compound; system; theory; remark; result
atomic H adsorbed on amorphous Si2N2O with 1.7 NH2, 3.4 OH and 3.4 NH per nm²; coverage 0.85 per nm²; ωB97M-V//r2SCAN+rVV10; "not checked against measurements; one small patch, and a learned potential made the glass; the surface is metastable, as it has a lower form"; "electronic adsorption energy ΔE_ads, exothermic negative 0.01 eV; ΔE_ads relative to ½ H2(g) 2.36 eV"
atomic I adsorbed on Si-terminated PtSi(011) (axes b < a < c) precovered with 6.3 Cl per nm²; 1.58 nm² cell; RPBE//rev-vdW-DF2; "the same calculation in rev-vdW-DF2 missed its lab check on clean surfaces; the surface itself rearranges"; "adsorbate binding energy (negative = attractive) -0.74 eV; E_ads − E_ads(clean surface), positive if weaker 1.58 eV"
(2,4-dimethylpentadienyl)(ethylcyclopentadienyl)ruthenium adsorbed on β-Si3N4(0001) with 6.0 NH2 and 6.0 NH per nm²; coverage 0.67 per nm², intact; HSE06-D3//r2SCAN+rVV10; not checked against measurements; electronic adsorption energy ΔE_ads, exothermic negative -0.80 eV
SiMe3(NMe2) adsorbed on amorphous SiO2 with 4.1 Si-CH3 per nm²; coverage 0.69 per nm², intact; rev-vdW-DF2//r2SCAN+rVV10; "not checked against measurements; one small patch, and a learned potential made the glass"; electronic adsorption energy ΔE_ads, exothermic negative -0.58 eV
O2 adsorbate on the Al/Sc-terminated Al3Sc(111) facet; -; optB88-vdW//rev-vdW-DF2; "the same calculation in rev-vdW-DF2 missed its lab check; some starts fell apart, so it may be short-lived"; "adsorbate binding energy (negative = attractive) -3.84 eV; ΔE_form (ref. H2O(g) and H2(g)) 0.93 eV"
AlCpI2 adsorbed on Al-terminated γ-TiAl(110); -; r2SCAN+rVV10//rev-vdW-DF2; "the same calculation in rev-vdW-DF2 missed its lab check; some starts fell apart, so it may be short-lived; the slab's lower magnetic state isn't used"; "adsorbate binding energy (negative = attractive) -1.88 eV; formation energy relative to Al(s), CH4(g), HI(g) and H2(g) 2.56 eV"
MoCl5 adsorbed on amorphous Al2O3 with 7.2 OH per nm²; coverage 0.90 per nm², intact; HSE06-D3//r2SCAN+rVV10; "not checked against measurements; one small patch, and a learned potential made the glass; the surface is metastable, as it has a lower form"; electronic adsorption energy ΔE_ads, exothermic negative -2.05 eV
HCHO(ads) on CoSi2(111) with Si termination and a precoverage of 16.1 Si/nm²; 1.12 nm² cell; rev-vdW-DF2; this method missed its lab check on clean surfaces; "adsorbate binding energy (negative = attractive) -1.48 eV; E_ads − E_ads(clean surface), positive if weaker -0.25 eV"
GaMe3 adsorbed on bare wurtzite ZnO(10-10); coverage 0.75 per nm², intact; RPBE-D3//r2SCAN+rVV10; "not checked against measurements; partly dissociated, with a bond stretched by over 18%"; electronic adsorption energy ΔE_ads, exothermic negative -1.64 eV
CH3Br on the Si-terminated (110) surface of Mo3Si; -; rev-vdW-DF2; this method missed its lab check; "adsorbate binding energy (negative = attractive) -0.60 eV; ΔE_f (vs. CH4(g), HBr(g), H2(g)) 0.16 eV"
HF adsorbed on Ni/Si-terminated NiSi(010) (axes b < a < c); -; rev-vdW-DF2; this method missed its lab check; adsorbate binding energy (negative = attractive) -0.21 eV
HCl on the Si-terminated (10-12) surface of TaSi2; -; optB88-vdW//rev-vdW-DF2; the same calculation in rev-vdW-DF2 missed its lab check; adsorbate binding energy (negative = attractive) -0.28 eV
MoF6 on clean C54-TiSi2(001); coverage 0.64 per nm², intact; optB88-vdW; "not checked against measurements; partly dissociated, with a bond stretched by over 18%; the thin slab distorts; the surface is metastable, as it has a lower form; at best metastable, as a reacted form is lower in r2SCAN+rVV10; a bond of the surface opens"; electronic adsorption energy ΔE_ads, exothermic negative -3.75 eV
Rh(acac)(CO)2 adsorbed on Rh(111) precovered with 7.6 O per nm²; 1.57 nm² cell, acac: acetylacetonate; rev-vdW-DF2; "this method missed its lab check on clean surfaces; the layer rearranges into a higher form than its reference, and a lower one may exist; the search may have missed a lower arrangement of the layer"; "adsorbate binding energy (negative = attractive) -1.50 eV; E_ads − E_ads(clean surface), positive if weaker 1.78 eV"
HNMe2 adsorbed on bare hexagonal La2O3(0001); coverage 0.83 per nm², intact; r2SCAN+rVV10; -; electronic adsorption energy ΔE_ads, exothermic negative -0.89 eV
AlMe3 adsorbed on bare bixbyite In2O3(111); coverage 0.56 per nm², intact; rev-vdW-DF2//r2SCAN+rVV10; "not checked against measurements; counts from the monomer, though the vapour can be largely dimers; at best metastable, as a reacted form is lower in r2SCAN+rVV10"; electronic adsorption energy ΔE_ads, exothermic negative -2.03 eV
F adatom on Cl-terminated Ge(111) (one Cl per top-layer Ge atom); coverage 0.80 per nm²; r2SCAN+rVV10; "not checked against measurements; the gap nearly closes, so it's sensitive to the cell and method"; "electronic adsorption energy ΔE_ads, exothermic negative -2.59 eV; ΔE_ads relative to ½ F2(g) -1.73 eV"
SiH2(NHtBu)2 adsorbed on hydroxylated anatase TiO2(001), with 4.7 terminal OH per nm²; coverage 0.39 per nm², intact; ωB97M-V//r2SCAN+rVV10; "not checked against measurements; the real surface's reconstruction is left out; at best metastable, as a reacted form is lower in r2SCAN+rVV10"; electronic adsorption energy ΔE_ads, exothermic negative -1.27 eV
C2H2 adsorbed on Ir(111); -; optB88-vdW//rev-vdW-DF2; the same calculation in rev-vdW-DF2 missed its lab check; "adsorbate binding energy (negative = attractive) -2.89 eV; ΔE_form (ref. CH4(g) and H2(g)) 1.54 eV"
SiH4 adsorbed on OH-terminated 4H-SiC(0001), with one OH on each top Si atom; coverage 1.02 per nm², intact; RPA@PBEsol//r2SCAN+rVV10; "not checked against measurements; an idealized termination"; electronic adsorption energy ΔE_ads, exothermic negative -0.13 eV
adsorbed SiCl4 on an unsupported WSe2 monolayer; coverage 0.66 per nm², intact; r2SCAN+rVV10; not checked against measurements; electronic adsorption energy ΔE_ads, exothermic negative -0.38 eV
adsorbed SiI4 on a fluorinated monoclinic HfO2 (-111) surface carrying 18.3 F atoms per nm²; coverage 0.76 per nm², intact; r2SCAN+rVV10; "not checked against measurements; the surface is metastable, as it has a lower form"; electronic adsorption energy ΔE_ads, exothermic negative -0.60 eV
Si2Cl6 on hydroxylated monoclinic ZrO2(-111) with 4.5 bridging OH per nm²; coverage 0.75 per nm², intact; ωB97M-V//r2SCAN+rVV10; "not checked against measurements; partly dissociated, with a bond stretched by over 18%; a bond of the surface opens"; electronic adsorption energy ΔE_ads, exothermic negative -2.71 eV
hexafluorobutadiene adsorbed on fluorinated β-Ga2O3(010), with 2.9 terminal F and 8.7 bridging F per nm²; coverage 0.73 per nm², intact; rev-vdW-DF2//r2SCAN+rVV10; "not checked against measurements; the surface is metastable, as it has a lower form"; electronic adsorption energy ΔE_ads, exothermic negative -0.64 eV